Calculated properties

| Compound | Symmetry | Functional | Formation enthalpy [eV per atom] |
|---|---|---|---|
| AlCu2Pt8 | C2/m | r2SCAN | -0.32 |
| Co2HfIr2Zn2Zr | P-4m2 | r2SCAN | -0.51 |
| CrF3H3N | Aem2 | r2SCAN+U+rVV10 | -1.78 |
| Ga2ScY2 | P4/mbm | r2SCAN | -0.65 |
| YPt2Al2 | I4/mmm | r2SCAN | -1.21 |
| AlK3O8P2 | C2/m | r2SCAN | -2.63 |
| Ca2Ga3Rh4Zn | P-4m2 | r2SCAN | -0.70 |
| CuNa2O8Se2 | P-1 | r2SCAN+U | -1.23 |
| As3PY4 | Cmmm | r2SCAN | -1.83 |
| Cs2PuO2Br4 | C2/m | r2SCAN+rVV10 | -2.09 |
| Cs3U2O6(PO4) | C2/c | r2SCAN | -2.90 |
| Br4OPbV | C2 | r2SCAN+U+rVV10 | -1.27 |
| KO6Rb4Re | C2/m | r2SCAN | -1.79 |
| Mn2Pd8Si | Immm | r2SCAN | -0.42 |
| Zn4InGa | F-43m | r2SCAN | 0.12 |
| Mg2MnO6W | R3 | r2SCAN+U | -2.56 |